Formula  Symmetry  Case  Theory  Remark  Result
cubic CoSi2  Fm-3m, No. 225  O_i, additional low-energy O_i geometry, neighbours Si ×2 and Co ×2, nearest pristine-lattice Si site at 1.33 Å  DFT-r2SCAN  -  vibrational energy ħω of O in the fixed host (lowest of three modes) 18 meV; vibrational energy ħω of O in the fixed host (middle of three modes) 62 meV; vibrational energy ħω of O in the fixed host (highest of three modes) 108 meV
SiO2/Si0.5Ge0.5(001) system with the in-plane lattice parameter fixed to that of Si  -  O atom (bonded to 2 Si at 1.62 to 1.64 Å with an angle of 138°; 2.5 Å from the defect's centre; 0.8 Å into the Si0.5Ge0.5 from the interface) at interstitial H (charge -1; 1.0 Å into the amorphous SiO2 from the interface) in a stack  r2SCAN ΔSCF on HSE06 geometries  atoms' shifts narrowly missed their lab check; one small model of the interface; the alloy is an ordered stand-in; includes a wider rearrangement of the stack; atoms move off their sites  core-level O 1s binding-energy shift (relative to the same atom without the defect) -0.31 eV
a regular Zr-O bond near the interface of amorphous ZrO2 on amorphous Al2O3  -  1.3 Å into the amorphous ZrO2 from interface 1, total charge 0, reaction: Zr-O + H2 → Zr-H + H-O  DFT-HSE06  one path at one site in one model; an end point may not be fully relaxed; not checked against measurements  energy of the initial state relative to the neutral site alone and H2 in the gas 1.21 eV
cyclo[CH2CH2CH2CH2CHCH]* → cyclo[CH2CH2CH2CHCHCH]* + H* on Si/Ti-terminated Ti5Si3(0001)  -  -  harmonic transition-state theory on RPBE//rev-vdW-DF2  the program warned about an electronic state  log10 of the forward rate constant in s⁻¹ (200 °C) 7.8; log10 of the forward rate constant in s⁻¹ (300 °C) 8.8; log10 of the forward rate constant in s⁻¹ (400 °C) 9.5; log10 of the backward rate constant in s⁻¹ (300 °C, per site at unit coverages) -0.8; log10 of the reaction probability per collision from the gas (300 °C) -6.7
organosilica glass (SiCOH) with Si:CH3 = 3:1 (model composition Si30C10O55H30)  -  reaction Si-O + CH3OH → Si-OCH3 + H-O of one molecule with one Si-O bond, single typical site: bond length 1.62 Å, Si under attack with 4 O neighbors, departing O with 2 Si neighbors and a bond angle of 136°  PBE0-D3(BJ) on r2SCAN+rVV10 geometries  the same calculation in r2SCAN+rVV10 missed its lab check on reaction energies; the glass is a bond-switching model  reaction energy (from the free gas and the empty glass, negative if favourable) 0.81 eV
first-TS structure for aqueous H2O2 etching of the Y-O bond in YF2(H2O)-OY(OH)2(H2O), modelling Y2O3, with the O-O bond of H2O2 intact  -  3 further explicit waters, etchant at 1 mol/L, a path on which the metal first binds the new group; at this point: Y-O forms  ωB97M-V/SMD//B3LYP-D4  -  Y-O Wiberg bond order (bond to the leaving group) 0.46; intrinsic atomic orbital charge on the central Y 1.53 e; intrinsic atomic orbital charge on the leaving O -0.84 e; Y-O Wiberg bond order (forming bond) 0.10
Si0.5Ge0.5(100) (2×1), H-capped on every dimer atom, with 3.3 nm⁻² of extra O added  -  recoil ejection of SiH from the surface, outward normal kick, whole SiH moiety, anchored by 1 Si-Ge and 2 Si-O bonds, Si 1.36 Å below the highest atom, 1.22 nm² cell, 0 K  r2SCAN molecular dynamics  not checked against measurements  outward kinetic energy left to the SiH once it has escaped (estimated after a recoil of 15.58 eV) 0.41 eV
pre-abstraction complex for RhH(PF3)4 + CH3 → Rh(PF3)4 + CH4 (gas phase)  -  in the doublet electronic state  r2SCAN-D4//ωB97X-D3(BJ)  not checked against measurements  enthalpy at 298 K relative to the separated reactants -8.1 kJ/mol
reaction Ta(NH3)Cp2* → TaCp2* + NH3* on N-terminated ε-TaN(10-11)  -  -  rev-vdW-DF2  -  Ta-N distance in the transition state (breaking bond) 3.40 Å; magnitude of the transition state's imaginary frequency (rigid slab) 85 cm-1; net Bader charge on the adsorbate in the transition state -0.78 e; zero-point correction to the forward barrier -0.01 eV
tetragonal ZrSiO4  I4_1/amd, No. 141  Zn_Si  DFT-r2SCAN  -  Bader charge of the Zn atom (defect charge -2) 1.34 e
bare rutile GeO2(110)  -  ordered monolayer of the thiol C10H5F17S (R-SH → RS* + H*, R = 1H,1H,2H,2H-perfluorodecyl, H* on a surface anion), surface density 3.74 molecules per nm², 2 in each cell  rev-vdW-DF2  this kind of calculation missed its lab check; sensitive to the slab's thickness  monolayer thickness (from the uncoated surface's top atom to the molecules', not counting H) 13.7 Å
gas-phase protonolysis TS for Ta(CH3)(OH)2Cl2 + H2O → Ta(OH)3Cl2 + CH4  -  on the singlet potential energy surface  ωB97X-D3(BJ)  -  H-C distance (forming bond) 1.42 Å; H-C Mayer bond order (forming bond) 0.39
MgO  -  Au_Mg, charge 0, spin 1/2, about D4h symmetry, nucleus: O with 5 Mg at 1.93 to 2.10 Å and 1 Au at 2.36 Å, 2.36 Å from the atom with the most spin, mean of 2 alike  r2SCAN on HSE06 geometries  -  quadrupole coupling eQVzz/h of ¹⁷O 0.12 MHz; net spin on the atom (in its Voronoi cell) -0.014 electrons
protolytic elimination of HCl from SiHCl2NH2 + NH3 to form SiHCl(NH2)2 in the gas phase  -  -  transition-state theory with Eckart tunneling on PW6B95-D3(BJ)//ωB97X-D3(BJ)  the same calculation in ωB97M-V missed its lab check on rates  log10 of the rate constant in cm³ molecule⁻¹ s⁻¹ (100 °C, high-pressure limit) -17.7; log10 of the rate constant in cm³ molecule⁻¹ s⁻¹ (200 °C, high-pressure limit) -17.0; log10 of the rate constant in cm³ molecule⁻¹ s⁻¹ (300 °C, high-pressure limit) -16.4; log10 of the rate constant in cm³ molecule⁻¹ s⁻¹ (400 °C, high-pressure limit) -16.0
HfO2/SiO2 bilayer on (110) silicon  -  Si atom (bonded to 4 O at 1.58 to 1.68 Å; 2.8 Å from the defect's centre; 1.5 Å into the amorphous SiO2 from the SiO2/HfO2 interface nearest the channel's upper face) at an O vacancy (charge +2; 0.6 Å into the amorphous SiO2 from the SiO2/HfO2 interface nearest the channel's upper face) in a stack  DFT-HSE06  one small model of the interface; includes a wider rearrangement of the stack  intrinsic-atomic-orbital (IAO) charge of Si (ground state) 1.78 e
rutile SnO2  -  C_O, spin state with total moment 0 μB for defect charge +4 and 1 μB for defect charge +3, metastable form of the defect at charge +3  DD-r2SCAN  it has rearranged away from the named sites; one charge is never the lowest (negative U); the same atoms are lower as another defect; an unsure charge correction; such barriers missed their lab check, and real ones can be far lower  classical capture barrier from the configuration-coordinate curves (hole capture at charge +3) 0.80 eV
W diffusion along the coincidence interface of Rh(111) with Ta-terminated WC-type TaN(0001)  -  coincidence-site match of 16:13 surface cells, θ = 13.9°, TaN strain 1.5%, 1.5%  DFT-PBEsol  the same calculation in r2SCAN missed its lab check; an idealized interface  energy of the substitutional W above the most stable state of W there 0.00 eV
aqueous conversion of [Zr(C5H8NO2)(OH)3(H2O)] (distorted octahedral, singlet, ligand bound by 1 amine N and 1 carboxyl O) to [Zr(C5H9NO2)(OH)4(H2O)] (octahedral, singlet, ligand bound by 1 carboxyl O, protonated at amine N)  -  balanced by liquid water; ligand, in any protonation state: L-prolinate  ωB97M-V/SMD//B3LYP-D4 with no outer waters  not checked against measurements  standard Gibbs energy change at 25 °C 18.6 kJ/mol
CuCl2(001)  -  reaction Cu(OiPr)2* → Cu vacancy + Cu(OiPr)2(g) at a top Cu atom (originally bonded to 4 Cl), 1.67 nm² cell  HSE06-D3(BJ)//r2SCAN+rVV10  not checked against measurements; a lower magnetic state may exist; a state may be metastable; its electronic state is in doubt  desorption energy of the etch product 3.45 eV
bare Ag(111)  -  surface Ag atom (bonded to 9 Ag, and to C of the adsorbate; 0.2 Å above the adsorbate-free surface's top heavy atom) beside the adsorbed product of the step AlMe3 → AlMe2* + Me*, coverage 0.87 per nm²  r2SCAN+rVV10  the product may have lower forms  shortest bond length Ag-Ag 2.89 Å; longest bond length Ag-Ag 2.98 Å; bond length Ag-C (to the adsorbate) 2.18 Å
reaction SiHCl3* → SiHCl2* + Cl* on Ni/Si-terminated NiSi(111) with 1.9 dmap (1-dimethylamino-2-propoxide) per nm² preadsorbed  -  1.54 nm² cell, dmap: 1-dimethylamino-2-propoxide  RPBE//rev-vdW-DF2  the layer has a lower arrangement that the search missed; the saddle is mainly another motion than the bond's breaking; the reactant is unbound in this method, so this means little  activation barrier from the adsorbed reactant 1.09 eV
N(CH3)2 adlayer/Al-terminated D0₂₃-ZrAl3(110)  -  simulation cell of 1.47 nm² in the surface plane  RPBE//rev-vdW-DF2  not checked against measurements  mean formation energy per adsorbate (4.8 per nm², against CH4(g), NH3(g) and H2(g)) 2.14 eV; mean formation energy per adsorbate (5.4 per nm², against CH4(g), NH3(g) and H2(g)) 2.42 eV; mean formation energy per adsorbate (6.1 per nm², against CH4(g), NH3(g) and H2(g)) 2.82 eV
bare AlN (10-10) substrate  -  Ta atom (bonded to 5 Cl, and to 2 N of the surface) of intact adsorbed TaCl5, adsorption density 1.08 nm⁻²  r2SCAN ΔSCF on r2SCAN+rVV10 geometries  not checked against measurements; partly dissociated, with a bond stretched by over 18%; at best metastable, as a reacted form is lower; less sure, as electrons probably drifted into a level that the hole pulls down; less sure for a transition metal in a compound  core-level Ta 4f7/2 binding-energy shift (relative to Ta bonded to 5 Cl in gaseous TaCl5) -2.46 eV; final-state (screening) part of the Ta 4f7/2 shift (relative to Ta bonded to 5 Cl in gaseous TaCl5) -1.77 eV
monoclinic ZrO2  -  Si_Zr–C_O center, charge -1, spin 1/2, on the O site with 4 Zr at a mean 2.21 Å, about C1 symmetry, nucleus: Zr with 6 O at 2.04 to 2.30 Å and 1 C at 2.38 Å, 2.38 Å from the atom with the most spin  PBEsol on HSE06 geometries  this charge is never the stable one; the isotropic part lacks core polarization  axial ⁹¹Zr hyperfine coupling b (A∥ = a + 2b) -10.7 MHz
interstitial H defect in the near-interface region of a HfO2/SiO2/Si0.5Ge0.5(001) stack with the Si0.5Ge0.5 strained to match Si  -  interface 1 (upper Si0.5Ge0.5(001) against SiO2) + 1.3 Å into a-SiO2, 1 Si bonds at charge +1, 1 Si bonds at charge -1  DFT-HSE06  one site in one model  net spin moment (charge state -1) 0.00 μB; length of the H atom's shortest bond, to Si (charge state -1) 1.465 Å; intrinsic atomic orbital (IAO) charge of the H atom (charge state -1) -0.18 e
hexagonal WC  P-6m2, No. 187  WC prototype, [0001] compression, all other stresses zero  DFT-r2SCAN  -  lowest phonon frequency (over a small supercell's wavevectors without the translations, negative if imaginary, at 18% compressive strain) -1.03 THz
HfZrO4  Pc, No. 7  W_Hf–Mg_Hf center, polar orthorhombic phase, Hf and Zr in alternate (001) planes, charge -2, spin 1, about C1 symmetry, nucleus: O with 1 W at 2.06 Å, 1 Hf at 2.13 Å and 1 Zr at 2.14 Å, 2.06 Å from the atom with the most spin  DFT-HSE06  -  principal ¹⁷O hyperfine value (smallest in size) 0.79 MHz; principal ¹⁷O hyperfine value (middle in size) -0.81 MHz; principal ¹⁷O hyperfine value (largest in size) 6.77 MHz; core-polarization part of the isotropic ¹⁷O hyperfine coupling 1.71 MHz
theta-Al2O3  C2/m  interstitial Pd, in the lowest form on its migration path  DFT-r2SCAN  not checked against measurements  relaxation volume (charge 0) 17.7 Å³
Ta atom inserted into amorphous Si3N4  -  midgap Fermi level  r2SCAN+rVV10 on r2SCAN geometries  not checked against measurements; a learned potential made the glass; the guest binds to a flaw of the glass in some cells  most stable charge state 1 e
Ru substituting for Mo at the coincidence interface of tetragonal MoSi2(110) with Ti-terminated TiN(111)  -  one solute atom per 0.71 nm², matched at 4:9 surface cells, rotated by 0.1°, TiN strained by 0.9% and 0.6%  DFT-r2SCAN  not checked against measurements; an idealized interface, with no sites tried inside the TiN  segregation energy from a substitutional site in bulk MoSi2 (negative if bound) (most stable site) -0.84 eV
bare β-Si3N4 (0001) surface  -  surface Si atom (bonded to H and 3 N; 0.2 Å below the adsorbate-free surface's top heavy atom; Si-N 1.74 to 1.77 Å; one of 2 alike) beside reacted trisilylamine (split into H6NSi3 (on N and Si) and 3 × H (on Si)), adsorption density 0.67 nm⁻²  r2SCAN on r2SCAN+rVV10 geometries  the surface is metastable, as it has a lower form; other products may be lower  Bader charge of Si (ground state) 2.96 e; Bader charge of Si (with the core hole, counting its charge) 2.69 e; range of the initial-state Si 2p3/2 shifts over the like atoms (highest less lowest) 0.49 eV
Ir(111), with a quarter layer of O in fcc hollows (2×2)  -  band of the antisymmetric Ru-C stretch of CH bonded to two C and Ru (mixed with the symmetric Ir-C stretch of CH bonded to two C and Ir; skeletal bend at CH bonded to two C and Ru; 2 modes per cell) at the reacting site after the step RuCp2 → Ru(C5H5)* + C5H5*, lateral cell size 1.0 nm²  DFT-PBEsol  the product may have lower forms  mean length of the stretching bonds 2.178 Å